First-principles data

compound  symmetry  system  functional  migration barrier (within the (0 0 1) plane) [eV]
tetragonal SnO  P4/nmm, No. 129  Sᵢ migration, q = 0  hybrid DFT (HSE06)  1.18